First-principles data

| formula | case | theory | mean number of surface anchoring bonds [per molecule] | average O–Cu bond length (molecule–surface) [Å] |
|---|---|---|---|---|
| Cu(111) (clean surface) | ordered monolayer of the phosphonic acid C12H11O3P (R-PO(OH)2 → RPO3H* + ½ H2, R = biphenyl-4-yl), surface density 5.21 molecules per nm², 2 in each cell | rev-vdW-DF2 | 2 | 2.01 |